Calculated properties

LaMg3InAs4 (space group P63mc) by r2SCAN+rVV10 → density 4.46 g/cm³, energy above competing phases 32 meV/atom, cohesive energy 3.62 eV/atom
vanadium pentoxide (V2O5) (space group P21/m), spin-restricted by r2SCAN+rVV10 → density 3.55 g/cm³, cohesive energy 5.92 eV/atom [experimental value: V2O5 (Pmmn): cohesive energy 5.56 eV per atom; V2O5 (orthorhombic, Pmmn): density 3.36 g/cm³]
CrAgIn8 (space group Cmcm) by DFT (r2SCAN) → density 7.44 g/cm³, cohesive energy 2.55 eV/atom, states at Fermi level 0.41 per eV per atom
HfW4C5 (space group P63/mmc) by DFT (r2SCAN) → density 15.09 g/cm³, energy above competing phases 47 meV/atom, cohesive energy 7.94 eV/atom, states at Fermi level 0.10 per eV per atom
Li12La3As7 (space group P1) by DFT (r2SCAN) → density 4.14 g/cm³, energy above competing phases 38 meV/atom, cohesive energy 3.38 eV/atom
Sc3Si4Bi3 (space group Pmmm) by r2SCAN+rVV10 → density 6.82 g/cm³, energy above competing phases 142 meV/atom, cohesive energy 4.35 eV/atom, states at Fermi level 0.44 per eV per atom
As2TeS2 (space group C2) by r2SCAN+rVV10 → density 4.29 g/cm³, energy above competing phases 22 meV/atom, cohesive energy 3.06 eV/atom
La2Cu3O6 (space group Cmm2) by r2SCAN+U+rVV10 → density 5.92 g/cm³, energy above competing phases 303 meV/atom
PtGeSe (space group Pmn21) by r2SCAN+rVV10 → density 10.13 g/cm³, cohesive energy 4.89 eV/atom, states at Fermi level 0.033 per eV per atom [experimental value: PtGeSe (Pca21): density 10.57 g/cm³ (X-ray density)]
Li2BaGe (space group Pmmn) by DFT (r2SCAN) → density 3.70 g/cm³, energy above competing phases -23 meV/atom, cohesive energy 2.74 eV/atom, states at Fermi level 0.08 per eV per atom
Sr6Nb4O15 (space group C2/c) by DFT (r2SCAN) → density 5.46 g/cm³, cohesive energy 6.28 eV/atom, states at Fermi level 0.146 per eV per atom
Ca2SnPF3 (space group P1) by DFT (r2SCAN) → density 3.10 g/cm³, energy above competing phases 440 meV/atom, cohesive energy 4.42 eV/atom
HfTi2C2 (space group R-3m) by DFT (r2SCAN) → density 7.53 g/cm³, energy above competing phases 71 meV/atom, cohesive energy 7.03 eV/atom, states at Fermi level 0.55 per eV per atom
Si2CO6 (space group Cmcm) by r2SCAN+rVV10 → density 2.24 g/cm³, energy above competing phases 24 meV/atom, cohesive energy 6.30 eV/atom
Al2RuO5 (space group Pnnm) by DFT (r2SCAN) → density 4.19 g/cm³, energy above competing phases 121 meV/atom, cohesive energy 5.85 eV/atom
BiPd2ZrS6 (space group P21/c), spin-restricted by r2SCAN+rVV10 → density 5.68 g/cm³, cohesive energy 4.38 eV/atom